First-principles data

According to r2SCAN+rVV10, a free-standing (100) film of 8 cation layers cut from non-polar orthorhombic (Pbcn) Hf0.5Zr0.5O2 (indexed on a 4.9 × 5.7 × 5.2 Å cell, Hf and Zr in alternate planes, bare) (remark: not checked against measurements; the k-mesh can miss a band edge) has an EA (bulk band edge, mean of both faces) of 2.73 eV. At the r2SCAN+rVV10 level, an m-ZrO<sub>2</sub> (-111) slab in vacuum (P21/c, 6 cation layers) (with 2 H2O taken up on each face per 44 Å² cell) (remark: not checked against measurements; sensitive to the arrangement of H; the k-mesh can miss a band edge) shows an EA (bulk band edge, mean of both faces) of 2.47 eV. According to HSE06 on r2SCAN+rVV10 geometries, an m-HfO<sub>2</sub> (100) slab in vacuum (P21/c, 6 cation layers) (with 3 H2O taken up on each face per 27 Å² cell) (remark: not checked against measurements; some molecules are loosely bound and turn easily; sensitive to the arrangement of H; the k-mesh can miss a band edge) has an electron affinity (E<sub>vac</sub> − bulk E<sub>C</sub>), higher-E<sub>vac</sub> face of 2.87 eV and an electron affinity from the bulk CBM at the surface with the lower vacuum level of 1.63 eV.